| compound | system | functional | remark | average adsorption energy per O atom relative to H₂O(g) − H₂(g), negative if exothermic [eV] |
|---|---|---|---|---|
| layer of O adatoms on the stepped Ir(211) face | O at a coverage of 15.1 × 10¹⁸ atoms m⁻² | r2SCAN+rVV10 on rescaled rev-vdW-DF2 geometries | the same calculation in rev-vdW-DF2 missed its lab check on pure metals | 1.03 |